DFT-LDA run on rutile magnesium fluoride (space group P42/mnm), +3% biaxial strain in the (110) plane finished: strain energy = 15.21 meV per atom, average in-plane normal stress (+ tensile, − compressive) = 7.040 GPa
PET-OMAD-S (machine-learned potential) run on orthorhombic strontium molybdate(IV), -0.8% biaxial strain in the (001) plane finished: strain energy = 1.200 meV per atom, average in-plane normal stress (+ tensile, − compressive) = -1.851 GPa
HSE06 hybrid DFT run on Ni2Pt2Co3Fe (space group P-4m2), at 4 GPa finished: calculated bandgap energy = 0.00 eV
r2SCAN meta-GGA run on Ag3Pt4 (space group R3) finished: density of states within about 0.2 eV of the Fermi energy = 0.677 states/eV per atom
DFT (PBEsol) run on TiCoMnSi2 (space group I-4m2) finished: density of states within about 0.2 eV of the Fermi energy = 0.969 states/eV per atom, spin polarization around the Fermi energy = -45.08 %, largest local spin magnetic moment μ_spin = 1.866 μ_B, E_MAE (easy axis > 0) = 0.024 meV per atom, magnetocrystalline anisotropy energy density (positive for an easy axis) = 0.302 MJ/m³, μ_orb of the most magnetic element = 0.023 μ_B
AM05 run on Fe3C (space group R-3c), spins parallel finished: density of states within about 0.2 eV of the Fermi energy = 0.845 states/eV per atom, spin polarization around the Fermi energy = -42.28 %, largest local spin magnetic moment μ_spin = 1.579 μ_B
DFT (PBEsol) run on Y2HgAl (space group P4/mmm), on the lattice of Y2ZnAl finished: calculated bandgap energy = 0.00 eV
r2SCAN meta-GGA run on Ta3TiC3Si (space group R3m) finished: density of states within about 0.2 eV of the Fermi energy = 0.442 states/eV per atom
PBEsol+DMFT run on Ir2FeMg (space group Fm-3m) finished: largest paramagnetic-state d-shell local moment at long times = 2.799 μ_B, largest instantaneous d-electron local moment = 2.975 μ_B
HSE06 hybrid DFT run on Co2WGe2 (space group I4/mmm) (remark: without LO-TO splitting) finished: highest-frequency Γ mode without LO–TO splitting = 376 cm⁻¹
DFT (PBEsol) run on Mg4GeTeSe4 (space group I4/m) finished: average volume per atom = 21.6 A^3/atom
r2SCAN meta-GGA run on BiNiBaO6 (space group P312) finished: net magnetization = 0.11 μ_B/atom
r2SCAN+D3(BJ) run on C18H10Cl2O2S2 (space group P-1), at 1.5 GPa finished: directional harmonic mean hole mass ⟨1/m_h*⟩⁻¹ = 3.905 mₑ
DFT (PBEsol) run on Sn2NiCu4Ag (space group Pm), +2% biaxial strain in the (010) plane, other dimensions held finished: calculated bandgap energy = 0.00 eV
GFN1-xTB (tight binding) run on WV3CN2 (space group Imm2) finished: average volume per atom = 8.9 A^3/atom
DFT-LDA run on Mo3NbSe5Te3 (space group P3m1) finished: net magnetization = 0.00 μ_B/atom
MACE-MPA-0 (machine-learned potential) run on GeSiC (space group I-4m2), +3% biaxial strain in the (001) plane, other dimensions held (remark: doubtful: it relaxed to a cell whose proportions differ from the given one's by over 8%) finished: strain energy = 19.12 meV per atom, average in-plane normal stress (+ tensile, − compressive) = 6.671 GPa
SCAN+rVV10 run on AgKCl3 (space group R-3c), started as R-3c finished: average volume per atom = 24.9 A^3/atom
DFT (PBEsol) run on CdAu2SiSe3Te (space group Cm), at 0.5 GPa finished: calculated bandgap energy = 0.15 eV
HSE06 hybrid DFT run on C6H23N3NiO7S (space group P-1) finished: largest local spin magnetic moment μ_spin = 1.732 μ_B
HSE06 hybrid DFT run on GaCdAgTe2Se (space group Cc), -1.5% biaxial strain in the (100) plane finished: average volume per atom = 29.8 A^3/atom
r2SCAN meta-GGA run on iron antimonate (FeSbO4) (space group I41/a), at 6 GPa finished: average volume per atom = 10.3 A^3/atom
r2SCAN meta-GGA run on CrAg3 (space group I4/mmm) finished: density of states within about 0.2 eV of the Fermi energy = 0.344 states/eV per atom, spin polarization around the Fermi energy = 7.59 %, largest local spin magnetic moment μ_spin = 4.068 μ_B
DFT-LDA run on C5FeSe5 (space group C2/c), +2% biaxial strain in the (100) plane, other dimensions held finished: calculated smallest direct gap = 1.734 eV